{"compound": "galena (PbS)", "space_group": "Fm-3m", "system": "interstitial Cr", "method": "DD-RSH-CAM", "distance from the Cr atom to its nearest neighbour, S (charge +2) [Å]": 2.44, "distance from the Cr atom to its nearest neighbour, S (charge +1) [Å]": 2.54}